A freestanding 0.73-nm-thick (100)-oriented thin film of PtAl (P2_13, cubic) (6 atomic layers, both faces Al/Pt-terminated and cut 0.92 Å above the next Al/Pt layer, with 4.2 O atoms/nm² adsorbed in an ordered layer on the top face) was studied in RPBE on rescaled r2SCAN geometries (remark: not checked against measurements), where its adsorption energy per O atom (against ½ O2, negative if bound, without zero-point energy) equals -2.39 eV.